First-principles data

At the DFT (r2SCAN) level, CrNi6Pt2 (C2/m) shows a DOS(E_F) (with SOC) of 0.96 per eV per atom and a cohesive energy per atom with spin-orbit coupling (SOC) of 4.65 eV per atom.